Calculated properties

ZrMoS$_2$Te$_2$ [Cm] | r²SCAN+D3(BJ) | E$_{form}$: -0.89 eV/atom
In3Ga2As3Sb2 [Imm2] | PET-OMAD-S (machine-learned potential) | E$_{form}$: -0.15 eV/atom
Hf$_3$In$_5$ [Cmmm] | PET-OMAD-S (machine-learned potential) | E$_{form}$: -0.18 eV/atom
La$_2$Y$_4$Sn$_3$O$_2$ [I4/mmm] | PBEsol | E$_{form}$: -1.63 eV/atom
BeSiSb$_2$ [I$\bar{4}$2d] | PBEsol | E$_{form}$: 0.10 eV/atom
double perovskite Sr$_2$YTaO$_6$ | r²SCAN+D3(BJ)-ATM | E$_{form}$: -3.52 eV/atom
BaSrPt$_2$In$_4$ [P$\bar{1}$] | r2SCAN (remark: doubtful: it includes the strain energy of another functional's geometry) | E$_{form}$: -0.78 eV/atom
Ni$_2$Ga$_2$Al [P$\bar{3}$m1] | MACE-MPA-0 (machine-learned potential) | E$_{form}$: -0.47 eV/atom
LaLuS3 [Pnma] | PET-OMAD-S (machine-learned potential) | E$_{form}$: -1.96 eV/atom
InGa$_4$NAs$_4$ [R3m] | OFR2 (remark: doubtful: it includes the strain energy of another functional's geometry) | E$_{form}$: -0.30 eV/atom
CoAlCl6 [C2], sheet, 1 layer | rVV10 | E$_{form}$: -1.23 eV/atom
KGaH$_2$ [Cmcm] | PET-OMat-S (machine-learned potential) | E$_{form}$: -0.23 eV/atom